PBE+D3(BJ) gives monoclinic ordered Ge0.5Si0.5O2 [C2] (+1.5% equibiaxial strain in (001), other strain components zero) an effective mass of electrons of 0.83 m0. GGA-PBE gives rhombohedral ordered AlIn0.5Ga0.5O3 [R3] an effective mass of electrons of 0.30 m0. DFT-LDA gives Ga4Se3S [P-6m2] an effective mass of electrons of 0.13 m0. GGA-PBEsol gives tetragonal Ge2LaO8Ta [I-4m2] an effective mass of electrons of 0.43 m0. rev-vdW-DF2 gives trigonal ordered W0.5Mo0.5Te2 [P-3m1] an effective mass of electrons of 0.49 m0. GGA-PBEsol gives trigonal Hg3Pb3S3Se2Te [P31m] an effective mass of electrons of 0.19 m0. PBE+D3(BJ) predicts that monoclinic O2SnZn [Cm] has an effective mass of electrons of 0.21 m0. GGA-PBEsol predicts that monoclinic ordered Zn0.5Cd0.5Cu2SiSe4 [Pm] has an effective mass of electrons of 0.08 m0. GGA-PBEsol predicts that monoclinic AlGaInLuO6 [Cm] (ε_[010] = +2.4%, uniaxial) has an effective mass of electrons of 0.27 m0. When Bi4GeTe7 (P-3m1) is measured, the electron mass is 0.27 m_e (conductivity mass, strongly degenerate n-type, reflectivity). AM05 gives trigonal Bi4GeTe7 [P-3m1] an effective mass of electrons of 0.11 m0. DFT-LDA gives monoclinic O5SbTa [Pm] an effective mass of electrons of 0.49 m0. PBE+D3(BJ) predicts that BeHgZn2Te4 [C2] (+1.6% biaxial strain in the (001) plane) (remark: doubtful: the cell isn't fully relaxed) has an effective mass of electrons of 0.09 m0. GGA-PBE gives rhombohedral Cd6HgTe7 [R3m] (remark: doubtful: the gap is so narrow that the bands may be inverted) an effective mass of electrons of 0.03 m0. r2SCAN meta-GGA predicts that HfTiO4 [P4/mmm] has an effective mass of electrons of 2.02 m0. mBJ predicts that orthorhombic BaO6PbZr2 [Pmm2] (remark: doubtful) has an effective mass of electrons of 0.80 m0. GGA-PBE predicts that tetragonal Ca2F6Sr [I4/mmm] (+2% (001) biaxial strain) has an effective mass of electrons of 0.55 m0.